DFT-PBEsol gives Al3VO6 [R-3] a calculated density of 4.255 g/cm3, an avg. NN distance r_NN of 1.869 Å, a cell parameter a of 4.805 Å, a unit-cell edge length c of 26.69 Å and a mean bond length at the V site for 6-fold coordination of 2.006 Å.
DFT-PBEsol predicts that Hf3ZrGe2Si6 [C2, No. 5] has a calculated density of 7.993 g/cm3, an avg. NN distance r_NN of 2.648 Å, a cell parameter a of 8.942 Å, a b lattice parameter of 8.633 Å, a unit-cell edge length c of 5.062 Å and an interaxial angle β in the conventional cell of 90.01 °.
DFT-PBEsol gives Ga5AlPN2As3 [Pm, No. 6] a calculated density of 5.065 g/cm3, an avg. NN distance r_NN of 2.166 Å, a cell parameter a of 6.425 Å, a b lattice parameter of 3.713 Å, a unit-cell edge length c of 9.062 Å and an interaxial angle β in the conventional cell of 90.28 °.
DFT-PBEsol gives RuCoRh [P3m1] a calculated density of 11.62 g/cm3, an avg. NN distance r_NN of 2.537 Å, a mean bond length at the Co site for 12-fold coordination of 2.586 Å and a mean bond length at the Rh site for 12-fold coordination of 2.626 Å.
DFT-PBE gives Ga10PN5As4 [Pm, No. 6] a calculated density of 5.332 g/cm3, an avg. NN distance r_NN of 2.134 Å, a cell parameter a of 6.288 Å, a b lattice parameter of 3.620 Å, a unit-cell edge length c of 15.16 Å and an interaxial angle β in the conventional cell of 97.89 °.
DFT-PBE gives In3Al3SbP2As3 [P31m, No. 157] a calculated density of 4.383 g/cm3, an avg. NN distance r_NN of 2.519 Å, a cell parameter a of 7.263 Å, a unit-cell edge length c of 6.916 Å, a mean bond length at the P site for 4-fold coordination of 2.483 Å and a mean bond length at the Sb site for 4-fold coordination of 2.758 Å.
DFT-r2SCAN gives Cd3STe2 [P31m, No. 157] a calculated density of 5.450 g/cm3, an avg. NN distance r_NN of 2.668 Å, a cell parameter a of 7.744 Å, a unit-cell edge length c of 7.328 Å and a mean bond length at the S site for 4-fold coordination of 2.592 Å.
DFT-r2SCAN predicts that Pb2TeS [P4/mmm] has a calculated density of 7.658 g/cm3, an avg. NN distance r_NN of 3.144 Å, a mean bond length at the Te site for 6-fold coordination of 3.145 Å and a mean bond length at the S site for 6-fold coordination of 3.145 Å.
DFT-PBEsol predicts that SnC2SiO8 [Imm2, No. 44] has a calculated density of 3.594 g/cm3, an avg. NN distance r_NN of 1.430 Å, a cell parameter a of 5.801 Å, a b lattice parameter of 6.175 Å, a unit-cell edge length c of 7.708 Å and a mean bond length at the C site for 6-fold coordination of 2.207 Å.
DFT-PBE gives TaNbTe8 [P422, No. 89] a calculated density of 7.063 g/cm3, an avg. NN distance r_NN of 2.900 Å, a cell parameter a of 6.628 Å, a unit-cell edge length c of 6.929 Å, a mean bond length at the Nb site for 8-fold coordination of 2.901 Å and a mean bond length at the Ta site for 8-fold coordination of 2.900 Å.
DFT-r2SCAN predicts that Ta3WGe4Si4 [Cm] has a calculated density of 10.42 g/cm3, an avg. NN distance r_NN of 2.678 Å, a cell parameter a of 8.843 Å, a b lattice parameter of 3.313 Å, a unit-cell edge length c of 12.89 Å and an interaxial angle β in the conventional cell of 107.6 °.
DFT-r2SCAN gives YNbV5Sn6 [Cmm2, No. 35] a calculated density of 7.735 g/cm3, an avg. NN distance r_NN of 2.809 Å, a cell parameter a of 5.527 Å, a b lattice parameter of 9.611 Å, a unit-cell edge length c of 9.286 Å and a mean bond length at the Nb site for 10-fold coordination of 2.831 Å.
DFT-PBE gives MgGeTiSnO6 [R3, No. 146] a calculated density of 4.928 g/cm3, an avg. NN distance r_NN of 2.005 Å, a cell parameter a of 5.362 Å, a unit-cell edge length c of 14.60 Å, a mean bond length at the Sn site for 6-fold coordination of 2.122 Å and a mean bond length at the Ti site for 6-fold coordination of 2.031 Å.
DFT-PBE predicts that SrPbTi2O6 [Fm-3m, No. 225] has a calculated density of 6.528 g/cm3, an avg. NN distance r_NN of 2.142 Å, a cell parameter a of 7.911 Å, a mean bond length at the Sr site for 12-fold coordination of 2.797 Å and a mean bond length at the Pb site for 12-fold coordination of 2.797 Å.
DFT-PBEsol predicts that InGa3P2Sb2 [Fmm2, No. 42] has a calculated density of 5.144 g/cm3, an avg. NN distance r_NN of 2.480 Å, a cell parameter a of 8.273 Å, a b lattice parameter of 8.334 Å, a unit-cell edge length c of 11.79 Å and a mean bond length at the Ga site for 4-fold coordination of 2.513 Å.
DFT-PBEsol gives Hf2ZrTiO8 [I-4, No. 82] a calculated density of 8.039 g/cm3, an avg. NN distance r_NN of 1.972 Å, a cell parameter a of 4.999 Å, a unit-cell edge length c of 10.32 Å, a mean bond length at the Zr site for 4-fold coordination of 2.051 Å and a mean bond length at the Hf site for 4-fold coordination of 2.103 Å.